With r²SCAN+U, we obtain for a H interstitial defect in Mg3MnO4 [No. 221] an Eb of one added H atom of -3.22 eV, an excess volume of the cell with one added H atom over the pristine cell of 3.9 Å³ and a net cell magnetic moment change ΔM for one added H atom of 1 Bohr magnetons.

With DFT (r2SCAN), we obtain for interstitial H in Li11Ti24N36 [P2/m] an Eb of one added H atom of 2.06 eV, an excess volume of the cell with one added H atom over the pristine cell of 0.9 Å³ and a net cell magnetic moment change ΔM for one added H atom of 0.00 Bohr magnetons.

With DFT-LDA, we obtain for a H interstitial defect in Pt3Ge2 [No. 62] an Eb of one added H atom of -0.42 eV, an excess volume of the cell with one added H atom over the pristine cell of 3.2 Å³ and a net cell magnetic moment change ΔM for one added H atom of 0.00 Bohr magnetons.

With DFT (r2SCAN), we obtain for a H interstitial defect in Ni2Pd4Pt3 [No. 107] an Eb of one added H atom of 0.09 eV, an excess volume of the cell with one added H atom over the pristine cell of 3.6 Å³, a net cell magnetic moment change ΔM for one added H atom of -0.67 Bohr magnetons and a net magnetic moment reduction caused by one added H atom of 0.67 Bohr magnetons.

Calculations on a H interstitial defect in Lu4SbAs3 [No. 221] with r²SCAN+rVV10 (remark: in a cell of 8 atoms) yield an Eb of one added H atom of -1.19 eV and an excess volume of the cell with one added H atom over the pristine cell of 0.4 Å³.

Calculations on interstitial H in Ti2Fe3Zn [P-3m1] with DFT (r2SCAN) yield an Eb of one added H atom of 0.17 eV, an excess volume of the cell with one added H atom over the pristine cell of 2.8 Å³, a net cell magnetic moment change ΔM for one added H atom of 0.71 Bohr magnetons and a net magnetic moment reduction caused by one added H atom of -0.71 Bohr magnetons.

Calculations on a H interstitial defect in PdIn3 [No. 63] with DFT (r2SCAN) yield an Eb of one added H atom of -0.76 eV, an excess volume of the cell with one added H atom over the pristine cell of 7.8 Å³ and a net cell magnetic moment change ΔM for one added H atom of 0.00 Bohr magnetons.

With DFT (r2SCAN), we obtain for a H interstitial defect in Mg2InSb2 [No. 164] (remark: in a cell of 15 atoms) an Eb of one added H atom of -0.68 eV and an excess volume of the cell with one added H atom over the pristine cell of 18.2 Å³.

Calculations on a H interstitial defect in Ca6Pd16Al7 [No. 225] with DFT (r2SCAN) yield an Eb of one added H atom of 1.01 eV, an excess volume of the cell with one added H atom over the pristine cell of -4.5 Å³ and a net cell magnetic moment change ΔM for one added H atom of 0.00 Bohr magnetons.

With DFT (r2SCAN), we obtain for a H interstitial defect in Y5Pd2Au [No. 130] an Eb of one added H atom of 1.21 eV, an excess volume of the cell with one added H atom over the pristine cell of 0.0 Å³ and a net cell magnetic moment change ΔM for one added H atom of -0.94 Bohr magnetons.

Calculations on a H interstitial defect in Y6Ni16Ge7 [No. 225] with DFT (r2SCAN) (remark: in a cell of 29 atoms) yield an Eb of one added H atom of 1.23 eV and an excess volume of the cell with one added H atom over the pristine cell of -1.9 Å³.

With DFT (r2SCAN), we obtain for a H interstitial defect in ScMg2 [No. 129] an Eb of one added H atom of 1.07 eV, an excess volume of the cell with one added H atom over the pristine cell of 1.8 Å³ and a net cell magnetic moment change ΔM for one added H atom of -0.79 Bohr magnetons.